First-principles data

Task: estimate the EAM (force field) result for W3Mo3Al2 (Pmm2).
Answer: bulk modulus 262 GPa

Q: What does PET-OMat-S+D3(BJ) (machine-learned potential) give for HfSn2S4Se2 (C2/m)?
A: The bulk modulus is 38 GPa.

Task: estimate the r2SCAN result for Ga2PAs (Pmc21).
Answer: bulk modulus 80 GPa

Q: What does PBEsol give for Nb4Co4Si3Ge (P-43m)?
A: The bulk modulus is 207 GPa.

Q: What does PBEsol give for TiPdAl (P63/mmc)?
A: The bulk modulus is 151 GPa.

Q: What does MACE-MPA-0 (machine-learned potential) give for Ti5MoRu4 (P4/mmm)?
A: The bulk modulus is 209 GPa.

Q: What does r2SCAN give for chalcopyrite copper aluminum diselenide?
A: The bulk modulus is 72 GPa.
As measured, CuAlSe2 (I-42d) has a bulk modulus of 84 GPa (chalcopyrite).

Task: estimate the PBEsol result for Al4AsSb3 (P3m1).
Answer: bulk modulus 57 GPa

Task: estimate the r2SCAN result for LiAg2Cl3 (I4/mmm).
Answer: bulk modulus 45 GPa

Q: What does PET-OMAD-S (machine-learned potential) give for MgCu2SiS4 (I-42m)?
A: The bulk modulus is 81 GPa.

Q: What does PET-OMat-S (machine-learned potential) give for Y4IrAg3 (P4/mmm)?
A: The bulk modulus is 73 GPa.

Task: estimate the PET-OMAD-S (machine-learned potential) result for SnGe7Si4 (Pm).
Answer: bulk modulus 68 GPa

Task: estimate the SevenNet-0 (machine-learned potential) result for Au3Cu2 (Fmmm).
Answer: bulk modulus 140 GPa

Q: What does PBEsol+D3 give for In4SiCS2 (I-42m)?
A: The bulk modulus is 71 GPa.

Task: estimate the PBEsol result for Zr2Ti3N5 (Immm).
Answer: bulk modulus 279 GPa

Q: What does PET-OMat-S (machine-learned potential) give for RhAl3 (Pnma)?
A: The bulk modulus is 124 GPa.

Q: What does MACE-MPA-0 (machine-learned potential) give for La6As2SbBiP2 (C2/m)?
A: The bulk modulus is 58 GPa.

Q: What does SevenNet-l3i5 (machine-learned potential) give for In2CrAlO6 (R3)?
A: The bulk modulus is 170 GPa.

Q: What does r2SCAN give for Cs3AgO (P63/mmc)?
A: The bulk modulus is 8 GPa.

Task: estimate the PBEsol result for SrCaGa2 (Amm2).
Answer: bulk modulus 34 GPa

Task: estimate the MACE-MPA-0 (machine-learned potential) result for Fe4CoSi (P4/mmm).
Answer: bulk modulus 210 GPa

Task: estimate the PET-OMat-S (machine-learned potential) result for LaMoO4 (C2/c).
Answer: bulk modulus 122 GPa

Q: What does MACE-MPA-0 (machine-learned potential) give for Cr4AuGeC2 (P-6m2)?
A: The bulk modulus is 158 GPa.

Q: What does PET-OMat-S (machine-learned potential) give for Sc6MnAs2 (P-62m)?
A: The bulk modulus is 71 GPa.